crystal, system, theory, remark, result
pair of neutral Li and N atoms in vacuum, "lowest potential curve found, separated-atom asymptote set to zero", scalar-relativistic Hartree-Fock, not checked against measurements, interaction energy ΔE_int at 0.25 Å 371.6 eV; interaction energy ΔE_int at 0.3 Å 246.3 eV; interaction energy ΔE_int at 0.35 Å 168.2 eV; interaction energy ΔE_int at 0.4 Å 118.2 eV; interaction energy ΔE_int at 0.45 Å 85.42 eV; interaction energy ΔE_int at 0.5 Å 63.54 eV
adsorbed COH on Mo(321), -, r2SCAN+rVV10//rev-vdW-DF2, the same calculation in rev-vdW-DF2 missed its lab check, "energy of formation from CH4(g), H2O(g) and H2(g) 1.02 eV"